crystal & space group & method & result \\
\hline
NbRb2CsSe3Te & #8 & r2SCAN & orientationally averaged effective hole mass (harmonic average) 1.868 mₑ; highest phonon frequency at q = 0 for the cell used in the calculation 319.5 cm⁻¹ \\
Ge5S3Te2 & #12 & optB88-vdW & orientationally averaged effective hole mass (harmonic average) 0.077 mₑ \\